First-principles data

* amorphous phase of InGaZnO4 (3 K/ps quench), Ga atom (bonded to 5 O; 3.72 Å from the defect) at interstitial H (charge -1; as H on metal; nearest metals Zn at 1.8 Å, In at 1.9 Å, Zn at 2.5 Å, In at 3.4 Å and Zn at 3.5 Å): DFT (r2SCAN) (remark: such values missed their lab check; a learned potential made the glass; usually not the lowest form at this charge; includes a lasting rearrangement of the glass) ⁷¹Ga NMR quadrupolar coupling parameter C_Q 24.8 MHz, asymmetry parameter η of the electric field gradient tensor 0.27